Computed values

## clean m-ZrO2(-111), reaction Zr* + HfCl4(g) → [1 Hf in Zr's place]* + ZrCl4(g) at a top Zr atom (originally bonded to 6 O), surface unit cell of 1.33 nm²
HSE06-D3(BJ)//r2SCAN+rVV10 results
remark: not checked against measurements
conversion energy ΔE_conv: 0.06 eV

## monolayer SnTe in the SnS structure, +4% in-plane biaxial strain, relaxed starting from a polar phase
r²SCAN results
remark: not checked against measurements
a_armchair: 4.877 angstrom
a_zigzag: 4.685 angstrom
thickness measured from the bottom atomic plane to the top atomic plane: 2.87 angstrom
polar cation displacement along the armchair direction: 0.461 angstrom
2D in-plane polarisation: 310 pC/m
metal-ion effective charge averaged over its polar off-centering: 4.8 e